Calculated properties

[PBEsol] Co (Fm-3m), (1 1 1) surface plane, film thickness 4.0 Å: surface energy per unit area = 2.41 J/m2; vs lab value: Co (Fm-3m): mean surface energy 1.95 J/m² (solid at melting point)
[r²SCAN+D3(BJ)] InSbTe3 (R3m), neutral Sb_i, supercell size: 35 atoms: density of states within about 0.4 eV of the Fermi energy = 0.299 states/eV per atom
[PBEsol] TiNbN2 (I41/amd): density of states within about 0.2 eV of the Fermi energy = 0.451 states/eV per atom
[PET-MAD-S 1.6 (machine-learned potential)] B20 NiSi, neutral V_Ni, 32-atom supercell, Si-rich conditions: ΔEf = 0.25 eV
[LDA] Al2Cu (P-3m1), (11-20) surface plane, film thickness 7.1 Å: vacuum work function = 4.40 eV
[PBEsol] half-Heusler CuMgSn: ΔEf = -0.20 eV/atom
[PET-OMAD-S (machine-learned potential)] BCGaPbY6 (P4mm): ΔEf = -0.48 eV/atom
[PET-OMat-S (machine-learned potential)] CoFe2Mn (Imm2): volume = 11.4 Å³ per atom
[r²SCAN] HfN (P63/mmc), neutral N vacancy, under -3% of biaxial strain in the (0001) plane, 36-atom cell: density of states within about 0.4 eV of the Fermi energy = 0.289 states/eV per atom
[PW91] ordered Ga0.5Al0.5Sb (Cm), (0 1 0) surface plane, film thickness 11.2 Å: density of states within about 0.2 eV of the Fermi energy = 0.301 states/eV per atom
[PBEsol] Cu2GeSe4 (I-42m), (1 0 1) surface plane, film thickness 9.5 Å: density of states within about 0.2 eV of the Fermi energy = 0.634 states/eV per atom
[PBEsol] ordered Hf0.5Ti0.5VO4 (Immm): a = 5.934 Å, lattice constant b = 6.492 Å, lattice parameter c = 6.565 Å
[r²SCAN] α-cristobalite O2Si (P41212), neutral V_Si, supercell size: 24 atoms: net spin magnetization integrated over the cell = 4 μ_B, largest single-site spin moment (m_max) = 0.815 μ_B
[r²SCAN] ordered Na0.75Li0.25H (Pm-3m): mass density = 1.323 g/cm^3, average nearest-neighbor distance = 2.324 Å, a = 4.647 Å, avg. distance from Na to its 6 NNs = 2.324 Å, avg. distance from Li to its 6 NNs = 2.324 Å
[LDA] BiIn, thin film exposing the (100) face, approximately 10 Å thick, with P on the outermost Bi sites: vacuum work function = 4.54 eV
[PBE0@PBE] wurtzite CdS (P63mc), (11-20) surface plane, film thickness 8.4 Å: calculated smallest valence-to-conduction band gap at the same k-point = 3.421 eV; vs lab value: bulk CdS (hexagonal, P63mc): band gap 2.42 eV